Simulation summary

crystal	symmetry	functional	result
RuCrTi2	P4/mmm, no. 123	r2SCAN	imaginary part of the interband dielectric function at 0.5 eV 26; imaginary part of the interband dielectric function at 0.75 eV 16; imaginary part of the interband dielectric function at 1 eV 12; imaginary part of the interband dielectric function at 1.25 eV 18; imaginary part of the interband dielectric function at 1.5 eV 25; imaginary part of the interband dielectric function at 2 eV 30
HfScB4	Immm, no. 71	r2SCAN	imaginary part of the interband dielectric function at 3 eV 14; imaginary part of the interband dielectric function at 5 eV 7.0
Zn3RhBa	Pm-3m, no. 221	r2SCAN	imaginary part of the interband dielectric function at 0.5 eV 4.2; imaginary part of the interband dielectric function at 0.75 eV 8.4; imaginary part of the interband dielectric function at 1 eV 7.5; imaginary part of the interband dielectric function at 1.25 eV 4.3; imaginary part of the interband dielectric function at 1.5 eV 4.9; imaginary part of the interband dielectric function at 2 eV 7.9
PdGa2Al	Cmcm	r2SCAN	imaginary part of the interband dielectric function at 0.5 eV 38; imaginary part of the interband dielectric function at 0.75 eV 44; imaginary part of the interband dielectric function at 1 eV 39; imaginary part of the interband dielectric function at 1.25 eV 36; imaginary part of the interband dielectric function at 1.5 eV 36; imaginary part of the interband dielectric function at 2 eV 36